First-principles data

| compound | system | method | remark | net spin on the atom (in its Voronoi cell) [electrons] |
|---|---|---|---|---|
| Si | Co substitutional (CoSi), charge 0, spin 1/2, about C3v symmetry, nucleus: Si with 4 Si at 2.35 to 2.38 Å, 3.81 Å from the atom with the most spin, mean of 6 alike | PBEsol on HSE06 geometries | not fully relaxed; another electronic state than HSE06's; may be spin-contaminated | -0.001 |